First-principles data

DFT (r2SCAN) predicts that tetragonal PdLaGe₂Si (I4mm) has a volume of 19.6 Å³ per atom.
DFT (r2SCAN) predicts that tetragonal CuNi₃ (P4/mmm) has a volume of 10.7 Å³ per atom.